When a B atom (bonded to 3 Cl, and to N of the surface) of intact adsorbed BCl3 on dimerized Si(100) (2×1) fully covered by NH2/H pairs, one per dimer, with the NH2 groups in line along one side of the row (0.85 nm⁻² coverage) is calculated with r2SCAN+rVV10, the shortest B–Cl bond is 1.84 Å, the maximum bond distance r_max(B–Cl) is 1.86 Å, the adsorbate–surface B–N bond length is 1.58 Å and the height h above the top non-H atom of the adsorbate-free slab is 0.7 Å.